YHSe (P-6m2, #187) / DFT (r2SCAN) (remark: signs depend on the cell's orientation) / ionic contribution to the Pockels coefficient r22: 0.65 pm/V
SnGe3S4 (Pm, #6) / r²SCAN and r²SCAN+rVV10 (remark: signs depend on the cell's orientation) / ionic contribution to the Pockels coefficient r33: 3.27 pm/V / ionic contribution to the Pockels coefficient r13: 0.79 pm/V / ionic contribution to the Pockels coefficient r11: 2.06 pm/V / ionic contribution to the Pockels coefficient r51: 0.46 pm/V / ionic contribution to the Pockels coefficient r62: 0.57 pm/V / ionic contribution to the Pockels coefficient r53: 0.38 pm/V